Simulation summary

## rhombohedral Au3Sb2(11-20) in R-3m, t_film = 7.9 Å
vdW-DF3-opt1 results
electronic density of states near the Fermi level (within about 0.2 eV): 0.547 states/eV per atom

## orthorhombic Ge6Sn in Imm2, As_Ge (site 2 of 7), 1 in every 24 substituted
TM results
remark: doubtful: it includes the strain energy of another functional's geometry
substitution energy: 0.60 eV

## monoclinic GaIn3S2Se2 in Cm
r2SCAN+D3(BJ) results
lattice parameter along the a axis: 11.26 Å
unit-cell edge length b: 3.915 Å
c: 9.566 Å

## tetragonal LiNbO12Sr4Ta2 in I4/mmm
PBEsol results
remark: doubtful
reciprocal of the direction-averaged inverse hole effective mass: 1.255 m₀

## beta-molybdenum digermanide in I4/mmm, Pb_Mo, 1 in every 9 substituted
r2SCAN+rVV10 results
electronic density of states near the Fermi level (within about 0.4 eV): 0.297 states/eV per atom

## tetragonal AlNaSi in P4/nmm, neutral Si_Al, 24-atom supercell, referenced to the pure elements
r²SCAN results
E_form: 0.84 eV

## Zr2NbIn, (110) film, about 12 Å thick, with Sn for the outermost In
rev-vdW-DF2 results
E_vac − EF: 4.59 eV

## Pd8SbTe2 in C2/m, (100) surface, 7.1 Å film
PET-OMat-S (machine-learned potential) results
surface energy σ: 0.45 J m⁻²

## cubic tungsten trioxide, Cd_W, 1 in every 8 substituted
SCAN+rVV10 results
remark: doubtful
calculated widest DOS gap near the Fermi level EF: 0.433 eV
experiment: undoped WO3 (P21/c): band gap 2.7 eV (indirect)

## tetragonal MgN5Zr4 in I4/m, neutral V_Zr, 30-atom supercell, referenced to the pure elements
PBEsol results
E_form: 4.36 eV

## rhombohedral C4TiVZr2(11-20) in R3m, t_film = 7.9 Å
HSE06 results
E_vac − EF: 3.51 eV

## monoclinic F2NiS6 in C2/m, Cl_F, 1 in every 8 substituted
r2SCAN+rVV10 results
calculated widest DOS gap near the Fermi level EF: 1.139 eV
calculated gap between the highest occupied and lowest unoccupied levels: 1.139 eV

## orthorhombic F6Pb2Sr(100) in Immm, t_film = 8.3 Å
LDA results
electron affinity (EA): 1.75 eV

## tetragonal Ba4InMg(110) in P4/mmm, t_film = 12.0 Å
r2SCAN+SOC results
E_vac − EF: 2.51 eV

## orthorhombic Ga3Y4Zn in Pmm2
PBEsol results
electronic density of states near the Fermi level (within about 0.4 eV): 0.984 states/eV per atom

## IrRhCo2 in I-4m2, (100) surface, 7.2 Å film
HSE06 results
electronic density of states near the Fermi level (within about 0.2 eV): 0.416 states/eV per atom
spin polarization around the Fermi energy: -11.95 %
max. atomic spin moment ms: 2.292 μB

## orthorhombic Cd4HgSSe4(100) in Imm2, t_film = 4.3 Å
BLYP results
ionization energy: 5.50 eV

## PtCuZn3 in C2/c, (001) surface, 6.5 Å film
r²SCAN results
E_vac − EF: 4.69 eV

## tetragonal Au2Pd2V in I4/mmm, neutral v_Pd, 25-atom supercell, referenced to the pure elements
MACE-MPA-0 (machine-learned potential) results
E_form: 1.88 eV

## orthorhombic B4Fe5Ni3 in Amm2
r²SCAN results
remark: doubtful: it includes the strain energy of another functional's geometry
formation enthalpy: -0.20 eV per atom

## rhombohedral As2CrSc(11-20) in R-3m, t_film = 3.8 Å
mBEEF results
remark: doubtful: it includes the strain energy of another functional's geometry
surface energy σ: 1.09 J m⁻²

## RuPd2Pt6 in Immm
PET-OMat-S (machine-learned potential) results
polycrystalline shear wave velocity: 1.878 km/s
Debye temperature from elastic constants: 253.8 K

## FeSi-type GeRu, Os_Ru, 1 in every 16 substituted
r²SCAN results
substitution energy: 0.70 eV

## W2Pt3Pd in Pmm2, (110) surface, 9.0 Å film
vdW-DF2 results
electronic density of states near the Fermi level (within about 0.2 eV): 0.582 states/eV per atom